{"formula": "4H-SiC", "sg": "No. 186", "case": "complex of substitutional Mg on the Si site and a C interstitial, 4H, q = -2, Cs symmetry", "xc": "DFT-r2SCAN", "d(C–C) at the defect [Å]": 1.332, "total spin magnetic moment [Bohr magnetons]": 0}
{"formula": "the gas-phase ligand exchange RhCl3 + AlI3 → RhCl2I + AlClI2", "xc": "PBE0-D3(BJ)//ωB97X-D3(BJ)", "remark": "not checked against measurements; a ground state's spin is unsure", "heat of reaction ΔH at 298 K [kJ/mol]": -78.5}
{"formula": "octafluorocyclobutane adsorbed on bare amorphous InGaZnO4", "case": "molecular adsorbate, areal density 0.86 nm⁻²", "xc": "r²SCAN+rVV10", "remark": "one small patch, and a learned potential made the glass", "minimum non-bonding separation of adsorbate F from surface Zn [Å]": 2.88, "largest C-F bond length change, adsorbed minus free molecule [Å]": 0.013, "largest Δd(C-C) on adsorption [Å]": 0.011}
{"formula": "an adlayer of SiH on Ru(0001)", "case": "1.02 nm² cell", "xc": "optB88-vdW//rev-vdW-DF2", "remark": "lies above a mixture of thinner and denser layers in rev-vdW-DF2", "adsorbate formation energy averaged over the layer, 3.9 nm⁻², with chemical potentials set by SiH4(g) and H2(g) [eV]": -1.61}
{"formula": "wurtzite GaN with Mg on 12.5% of the cation sites and Ge on 12.5% of the cation sites", "case": "stress-free, one quasi-random Ga36Mg6Ge6N48 cell", "xc": "DFT-PBEsol", "remark": "not checked against measurements", "a-axis lattice constant [Å]": 3.200, "c lattice parameter [Å]": 5.195}
{"formula": "reaction H2* + F* → HF* + H* on Si-terminated C49-TiSi2(021) (axes a < c < b)", "xc": "RPBE//rev-vdW-DF2", "activation barrier from reactants adsorbed at infinite separation [eV]": 1.33}
{"formula": "PH3(ads) on clean Rh(111)", "case": "molecular adsorbate, areal density 1.01 nm⁻²", "xc": "vdW-DF2", "remark": "at best metastable, as a reacted form is lower in r2SCAN+rVV10", "shortest P(adsorbate)-Rh(surface) bond length [Å]": 2.27}
{"formula": "thermal ALD of Ni2Si on Ni-terminated δ-Ni2Si(100) (axes b < a < c) from NiCp(NO), then SiH4", "case": "doses: 10 Pa for 2 s then 100 Pa for 10 s, with 5 s purges", "xc": "a mean-field microkinetic model on optB88-vdW//rev-vdW-DF2 (worse than guessing on published processes)", "remark": "this model missed its lab check; the precursor already loosens a ligand as it lands; the model has no sink for the precursor's carbon, so any that stays limits growth; saturation is unsure, as dense layers rebuild the surface; self-limited growth, off the film's composition, with solid Si3N4 favoured", "net Ni loading per cycle at T = 100 °C [atoms/nm²]": 1.7, "net Si loading per cycle at T = 100 °C [atoms/nm²]": 3.4}
{"formula": "Mo", "sg": "No. 229", "case": "In impurity on the (110) surface, surface: vicinal (5 4 -1), unreconstructed, step direction: [1-11], terrace width: 11.5 Å, line density: 1 In per 8.1 Å of step, site: step edge, substituting Mo", "xc": "DFT-PBEsol", "vertical distance above the unrelaxed step edge [Å]": 0.25, "lateral distance from the unrelaxed step edge (positive towards the lower terrace) [Å]": 0.11, "d_min(In-Mo) [Å]": 2.81}
{"formula": "CHF3 on clean anatase TiO2(101)", "case": "molecular adsorbate, areal density 0.86 nm⁻²", "xc": "ωB97M-V//r²SCAN+rVV10", "remark": "not checked against measurements", "adsorption energy, defined as E(adsorbate/surface) − E(surface) − E(free adsorbate) [eV]": -0.51}
{"formula": "amorphous Si3N4 with 4.3×10¹⁴ cm⁻² NH2 and 4.3×10¹⁴ cm⁻² NH", "case": "(diisopropylamino)silane adsorbed, 1.16 nm² supercell, gas pressure 10 Pa", "xc": "transition-state theory on r²SCAN+rVV10", "remark": "not checked against measurements; one patch of a glass that a learned potential made; the slab has a lower form", "log10 θeq of the intact molecule at 250 °C, neglecting reactions": -8.0}
{"formula": "phosphosilicate glass (PSG) with P:Si = 1:8 (Si32P4O74 model)", "case": "one Ar atom, lowest-energy site in one cell, centered 2.88 Å from the nearest atom of the pristine glass, shortest contact Ar–O 2.95 Å", "xc": "PBE0-D3(BJ) on r²SCAN+rVV10 geometries", "remark": "not checked against measurements; the glass is a bond-switching model", "insertion energy (from the gas phase, negative when bound) [eV]": -0.03}
{"formula": "initially bare Ir(111), after adsorbing 5.2 I per nm²", "case": "0.76 nm² cell", "xc": "r²SCAN+rVV10", "remark": "from a provisional projection", "mean ICOHP in the starting surface of the iridium–iridium back bonds that remain intact, surface Ir subsequently bonded to 1 added I [eV]": -1.53, "average back-bond ICOHP to Ir after surface modification (unbroken bonds, surface Ir with 1 added I) [eV]": -1.49}
{"formula": "non-crystalline SiO2 layer over a non-crystalline InGaZnO4 underlayer", "case": "O atom (bonded to 1 H at 0.97 Å, 1 Zn at 2.21 Å and 2 In at 2.25 to 2.27 Å; bonded to the added H; 1.8 Å into the amorphous InGaZnO4 from the interface) at an O vacancy with added H (charge +2; spin moment 1 μB; 1.4 Å into the amorphous InGaZnO4 from the interface) in a stack", "xc": "HSE06 ΔSCF", "remark": "atoms' shifts narrowly missed their lab check; one small model of the interface; the mean of any spin-split line; includes a wider rearrangement of the stack; atoms move off their sites; the passivant doesn't stay bonded at the defect", "core-level shift (CLS) of O 1s from its mean binding energy inside the pristine (defect-free) amorphous InGaZnO4 [eV]": 2.27}
{"formula": "gaseous GeHI2⁻", "case": "singlet, anion of: diiodogermyl radical", "xc": "ωB97X-D3(BJ)", "Ge–H distance [Å]": 1.593, "Ge–I distance (center to ligand) [Å]": 2.662, "min ∠H-Ge-I [°]": 91, "∠(H–Ge–I)_max [°]": 92, "θ_I-Ge-I [°]": 99}
{"formula": "gaseous Hf(GeH3)Cl3", "case": "name: trichloro(germyl)hafnium", "xc": "PBE0-D3(BJ)//ωB97X-D3(BJ)", "remark": "not checked against measurements", "VIE [eV]": 9.60, "adiabatic ionization energy [eV]": 8.85, "E(neutral) − E(anion) with both at the neutral equilibrium geometry [eV]": 1.02, "EA_adiab [eV]": 1.37, "vertical electron detachment energy of the anion [eV]": 2.11}
{"formula": "monoclinic (P21/c) HfO2 with Gd on 6.25% of the cation sites, Ce on 3.12% of the cation sites and compensating vacancies on 1.56% of the O sites", "case": "stress-free, one quasi-random Hf29Gd2CeO63 cell", "xc": "r²SCAN+rVV10", "Z*(Gd), mean [e]": 3.98, "Z*(Hf), mean [e]": 5.13, "Z*(Ce), mean [e]": 5.38, "Z*(O), mean [e]": -2.57}
{"formula": "reaction chd* → cyclo[CH2CHCHCHCHCH]* + H* on Mo/N-terminated β-Mo2N(001)", "case": "chd: 1,3-cyclohexadiene", "xc": "harmonic transition-state theory on rev-vdW-DF2", "remark": "this method missed its lab check on barriers", "log10(kf/s⁻¹) at 200 °C": 7.9, "log10(kf/s⁻¹) at 300 °C": 8.8, "log10(kf/s⁻¹) at 400 °C": 9.5, "log10 of the reverse rate coefficient in s⁻¹ per surface site at 300 °C, for unit coverages of the reacting species": 4.9, "log10 of the reaction probability per incident gas molecule at 300 °C": 0.0}
{"formula": "amorphous Al2O3 surface with an OH density of 7.2 nm⁻²", "case": "reaction [C5H7O2]* + MoCp2H2 → H* + [C5H7O2]MoH(C5H5)2 (MoCp2H2 = bis(cyclopentadienyl)dihydridomolybdenum) at a full inhibitor layer of acetylacetone (enol) (bound by Hacac + OH* → C5H7O2* + H2O; 3.6 per nm²), 1.11 nm² supercell, gas pressure 10 Pa", "xc": "transition-state theory on optB88-vdW//r²SCAN+rVV10", "remark": "not checked against measurements; from a constrained structure, not a true saddle; one patch of a glass that a learned potential made; the final products' energy is unknown; the slab has a lower form; with estimated vibrations", "lg(r_net / s⁻¹) per site, competing pathways excluded, T = 150 °C": -94.9, "lg(r_net / s⁻¹) per site, competing pathways excluded, T = 250 °C": -76.9, "lg(r_net / s⁻¹) per site, competing pathways excluded, T = 350 °C": -64.7}
{"formula": "ZrHfO4", "sg": "No. 7", "case": "complex of substitutional Si on the Hf site and an O vacancy, chemically ordered alloy, most stable configuration at every charge state", "xc": "DD-r²SCAN", "remark": "its two charges lie on unlike sites or axes; not checked against measurements", "(2+/0) level relative to the valence band maximum [eV]": 4.62, "pressure coefficient of the (+2/0) charge transition level with respect to the valence band edge [meV/GPa]": 26, "linear pressure coefficient of E_CBM − ε(+2/0) [meV/GPa]": -12}
{"formula": "baddeleyite-type HfO2", "case": "H interstitial defect, spin magnetic moments of 0 and 1 μB in charge states +1 and 0, respectively, metastable in charge state 0", "xc": "r²SCAN + one-dimensional multiphonon theory with HSE06 coupling", "remark": "one charge is never the lowest (negative U); one charge would lose its carrier to a band; from an extrapolated curve; near or past the s-wave limit, so it only shows fast capture; such values missed their lab check badly, and real capture can be far faster", "direct multiphonon electron capture cross-section at 300 K, charge state +1 [cm²]": 2.2e-15}
{"formula": "the gas-phase reaction Mo(CH2CHCH2)4 → Mo(CH2CHCH2)2 + CH2CHCH2CH2CHCH2", "xc": "PBE0-D3(BJ)", "remark": "not checked against measurements; a ground state's spin is unsure", "ΔH_rxn at 298 K [kJ/mol]": 202.3, "entropy change on reaction at a temperature of 298 K and a pressure of 1 bar [J/(mol K)]": 266}
{"formula": "Cl at the Σ5 CSL twist boundary on the (001) plane of fcc Cu", "case": "number of solute atoms per unit GB area = 1.56 nm⁻²", "xc": "DFT-PBEsol", "remark": "the same calculation in r2SCAN missed its lab check", "segregation energy at the most stable site, relative to the most stable site in bulk Cu (negative = bound) [eV]": -0.80}
{"formula": "cubic Y2O3", "sg": "Ia-3", "case": "Ti on Y's site next to a vacancy of Y, in the lowest form on its migration path", "xc": "DFT-PBEsol", "remark": "a rival form or path lies close; not checked against measurements", "V_rel (q = -2, EF = VBM) [Å3]": -3.6, "V_rel (q = -2, EF = CBM) [Å3]": -11.8}